Simulation summary

| Formula | Symmetry | System | Theory | Remark | E_abs for electron photoemission to the conduction band from q = -3 (vertical) [eV] | Vertical emission energy for radiative hole capture at charge state -3 [eV] |
|---|---|---|---|---|---|---|
| HfO₂ | Pca2₁, no. 29 | W substituting for Hf (W_Hf), net spin moment: 2 μB for charge -2, 1 μB for charge -3 | hybrid DFT (HSE06) | one charge is never the lowest (negative U); such energies were too low in their lab check | 2.23 | 3.86 |